## clean m-HfO2(-111), Si atom (bonded to 3 C and Cl) of intact adsorbed SiMe3Cl, areal coverage of 0.76 per square nanometer
PBEsol ΔSCF on r²SCAN+rVV10 geometries results
remark: not checked against measurements; at best metastable, as a reacted form is lower
shift of the silicon 2p3/2 binding energy from that of silicon bonded to 3 C and one Cl in trimethylsilyl chloride vapour: -0.13 eV

## amorphous SiO2 with 4.1 OH per nm², Si atom (in C4H10O2Si; bonded to 2 O, and to 2 O of the surface) of the adsorbed product of the step O-H* + O-Si(OEt)3* → (O)2Si(OEt)2* + EtOH (earlier: Si(OEt)4 binds at O-H and loses OEt as EtOH), coverage 0.69 per nm²
HSE06 ΔSCF on r²SCAN+rVV10 geometries results
remark: not checked against measurements; one small patch, and a learned potential made the glass; the surface is metastable, as it has a lower form; the product may have lower forms
core-level Si 2p3/2 binding-energy shift (relative to Si bonded to 4 O in gaseous Si(OEt)4): 1.10 eV

## bare Ru(0001), Si atom (bonded to O and 3 C) of intact adsorbed SiMe3(OMe), coverage 0.99 per nm²
r²SCAN ΔSCF on r²SCAN+rVV10 geometries results
remark: not checked against measurements; the hole is probably overscreened in this small cell
core-level Si 2p3/2 binding-energy shift (relative to Si bonded to O and 3 C in gaseous SiMe3(OMe), after adding the adsorbate-free surface's work function): 0.09 eV
final-state (screening) part of the Si 2p3/2 shift (relative to Si bonded to O and 3 C in gaseous SiMe3(OMe), after adding the adsorbate-free surface's work function): -1.81 eV

## clean α-Al2O3(0001), Si atom (in C6H16NSi; bonded to 2 H and N, and to O of the surface) of reacted SiH3(NiPr2) (split into C6H16NSi (on Al and O) and H (on Al)), areal coverage of 0.73 per square nanometer
r²SCAN ΔSCF on r²SCAN+rVV10 geometries results
remark: not checked against measurements; other products may be lower
Si 2p3/2 photoelectron binding-energy shift ΔEb, taking Si bonded to 3 H and N in gaseous SiH3(NiPr2) as zero: 0.66 eV
initial-state part of the Si 2p3/2 shift (relative to Si bonded to 3 H and N in gaseous SiH3(NiPr2)): 1.67 eV
final-state (screening) part of the Si 2p3/2 shift (relative to Si bonded to 3 H and N in gaseous SiH3(NiPr2)): -1.01 eV

## adsorbate-free Si(100) with buckled Si-Si dimers in a p(2×2) arrangement, Si atom (in Cl2HSi; bonded to H and 2 Cl, and to Si of the surface) of reacted SiHCl3 (split into Cl2HSi (on Si) and Cl (on Si)), areal coverage of 0.85 per square nanometer
PBEsol ΔSCF on r²SCAN+rVV10 geometries results
remark: not checked against measurements; other products may be lower
ΔEb(Si 2p3/2) relative to the Si site with bonds to H and 3 Cl in an isolated SiHCl3 molecule: -2.77 eV

## bare RuAl(110) surface, Si atom (in SiH; bonded to H, and to 2 Ru of the surface) of reacted SiH2 (split into SiH (on Ru) and H (on Ru)), areal coverage of 1.00 per square nanometer
PBEsol ΔSCF on r²SCAN+rVV10 geometries results
remark: not checked against measurements; other products may be lower
XPS chemical shift of Si 2p3/2 vs. Si bonded to 2 H in SiH2(g) (adsorbate-free surface work function added): -4.28 eV

## Mo(110), with half a layer of O in threefold hollows (2×1), Si atom (in C6H16NSi; bonded to 2 H and N, and to O of the surface) of reacted SiH3(NiPr2) (split into C6H16NSi (on O) and H (on Mo)), coverage 0.89 per nm²
PBEsol ΔSCF on r²SCAN+rVV10 geometries results
remark: not checked against measurements; other products may be lower
shift in Si 2p3/2 binding energy from that of Si bonded to 3 H and N in SiH3(NiPr2) vapor, after adding the surface's pre-adsorption work function: -0.06 eV

## NH2/NH-terminated β-Si3N4(0001) with 6.0 NH2 nm⁻² and 6.0 NH nm⁻², Si atom (in Cl5Si2; bonded to 2 Cl and Si, and to N of the surface) of the adsorbed product of the step N-H* + Si2Cl6 → N-Si(SiCl3)Cl2* + HCl (SiCl3 = trichlorosilyl), areal coverage of 0.67 per square nanometer
HSE06 ΔSCF on r²SCAN+rVV10 geometries results
remark: not checked against measurements; the product may have lower forms
chemical shift ΔEb of the silicon 2p3/2 binding energy relative to silicon bonded to 3 chlorine atoms and to silicon in Si2Cl6 vapour: -2.57 eV